formula & symmetry & case & functional & calculated band gap [eV] \\
\hline
NiIn$_{2}$(010) & #70 & 11.7 Å slab & HSE06 & 0.00 \\